- VN [P-6m2], Mo migration by the interstitial mechanism: RPBE on r2SCAN geometries (remark: not checked against measurements) energy of the true interstitial above the lowest form, where it takes a host atom's site 1.31 eV